DFT (r2SCAN) gives interstitial hydrogen near the interface between amorphous Al2O3 and bixbyite In2O3(001) (7.3 Å into the bixbyite In2O3 from interface 1, bonded to 1 O at charge +1, bonded to 2 In at charge -1) (remark: one site in one model; its depth differs with its charge; the same calculation in HSE06 missed its lab check) an effective correlation energy U (negative for negative-U behavior), charge state 0 of -2.81 eV. ωB97X-D3(BJ) gives the gas-phase reaction Si(CH3)3(N(CH3)2) + Si(OCH3)(OSiH3)3 → Si(CH3)3(OSi(OSiH3)3) + N(CH3)3 (second reactant: a molecular model of a methoxy group; surface modeled: silica) a d(Si–O) of the new bond in the first product of 1.66 Å, a Mayer bond order of the new Si-O bond in the first product of 1.03, a q(Si) at the reaction center of product 1 (Hirshfeld) of 0.46 e, a length of the newly formed C–N bond in the second product of 1.45 Å, a BO_Mayer(C–N) of the new bond in product 2 of 1.01 and a q(C) (Hirshfeld, reaction site, second product) of -0.07 e. HSE06 on r2SCAN geometries predicts that an O atom (bonded to 1 In, 2 Ga and 1 Zn; 2.77 Å from the defect) at interstitial H (charge +1; as a hydroxyl; nearest metals In at 2.7 Å, Ga at 2.7 Å, In at 2.8 Å, In at 2.8 Å and Ga at 3.2 Å) in amorphous In-Ga-Zn oxide (In:Ga:Zn = 4:2:3) (remark: such values missed their lab check; a learned potential made the glass) has an electric quadrupole coupling constant C_Q of the O-17 nucleus of 3.67 MHz. DFT (PBEsol) predicts that wurtzite Al0.83Sc0.17N with Ga on 33.3% of the cation sites (stress-free, one quasi-random Al24Ga16Sc8N48 cell, lowest unconstrained path found for polarization reversal in 48 formula units) (remark: not checked against measurements) has an energy barrier to polarisation reversal, ΔE_b of 89.5 meV per formula unit. hybrid DFT (HSE06) predicts that B on Si's site in 4H-SiC (P63mc) (in its lowest form at each charge) (remark: not checked against measurements) has a ΔE_f (q = 0) at a hydrostatic volume change ΔV/V_0 = -1.5% of -98 meV, a ΔE_f (q = 0) at a hydrostatic volume change ΔV/V_0 = +1.5% of 87 meV, a change in defect formation energy at +2% biaxial strain in the (001) plane for charge state 0 of 138 meV, a change in defect formation energy at -1% strain under uniaxial stress along [100] for charge state 0, most favorable orientation of -61 meV and a change in defect formation energy at +1% strain under uniaxial stress along [100] for charge state 0, most favorable orientation of 20 meV. RPBE//r2SCAN+rVV10 predicts that the etch step (*O)3Si(OH) + HCl(g) → (*O)2SiCl(OH) + *OH (HCl breaking the Si-O back bond) on amorphous SiO2 (4.1 OH/nm²) (Si site with initial Si–O bond lengths of 1.59, 1.61, 1.64 and 1.65 Å, cell area 1.45 nm²) (remark: r2SCAN+rVV10 missed its lab check on barriers; one patch of a glass that a learned potential made; one site of one small amorphous model; the surface is metastable, as it has a lower form) has an activation barrier relative to the adsorbed state of 1.38 eV, a transition-state energy relative to the separated reactants of 1.21 eV and a transition-state energy relative to the final state, E_TS − E_FS of 0.19 eV. DFT-LDA predicts that wurtzite ZnO with Mg on 16.7% of the cation sites ((0001) film at -3% biaxial strain, one quasi-random Zn40Mg8O48 cell, lowest unconstrained path found for polarization reversal in 48 formula units) (remark: not checked against measurements) has an energy barrier to polarisation reversal, ΔE_b of 74.8 meV per formula unit. a collision-limit estimate on ωB97M(2)//PBE0-D3(BJ) gives the gas-phase reaction TiCp2(OEt)2 → TiCp2(OEt) + OEt (remark: not checked against measurements) a log10 k_∞ (s⁻¹), upper bound, 200 °C of -11.7, a log10 k_∞ (s⁻¹), upper bound, 300 °C of -6.0 and a log10 k_∞ (s⁻¹), upper bound, 400 °C of -2.0.